[CHGNet 0.3.0 (machine-learned potential)] TiCuGeSi [P4/nmm], (100) surface, 3.6 Å film: γ_surf = 0.80 J m-2